Simulation summary

r2SCAN on HSE06 geometries predicts that the N_O-N_O associate in rutile GeO₂ (charge -1, spin 1/2, about C1 symmetry, nucleus: N with 3 Ge at 1.90 to 1.92 Å, part of the defect and with the most spin) has an e²Qq/h (¹⁴N) of 3.00 MHz and a Voronoi spin population of the atom of 0.791 electrons.
B3LYP-D4/C-PCM gives the first intermediate in the aqueous cleavage of the Si-Si bond of SiH(SiH3)(OH)-SiH3 (a cluster model of silicon) by OH⁻ with N(CH3)4⁺ (3 further explicit waters, etchant at 1 mol/L, its parts already together, associative path; at this point: adduct) a Si(central)–Si(leaving) bond length of 2.356 Å.